{"compound": "oxidative addition reaction Ru(CO)₄ + CH₃OH → RuH(CH₃O)(CO)₄ in the gas phase", "method": "transition-state theory with Eckart tunneling on PW6B95-D3(BJ)//ωB97X-D3(BJ)", "remark": "the same calculation in ωB97M-V missed its lab check on rates; may be far slower at low pressure", "log10 rate constant (cm3 molecule-1 s-1, 100 °C, high-P limit)": -25.8, "log10 rate constant (cm3 molecule-1 s-1, 200 °C, high-P limit)": -23.6, "log10 rate constant (cm3 molecule-1 s-1, 300 °C, high-P limit)": -22.0, "log10 rate constant (cm3 molecule-1 s-1, 400 °C, high-P limit)": -20.8}
{"compound": "polar orthorhombic ZrO₂ (space group 29) with a cation-site Te fraction of 6.25%", "system": "stress-free, one quasi-random Zr30Te2O64 cell, uniform polarization reversal through the tetragonal structure", "method": "r²SCAN+rVV10", "transition-state cell volume normalised by the number of cation sites [Å3]": 34.39, "calculated E_g (at the transition state) [eV]": 3.63}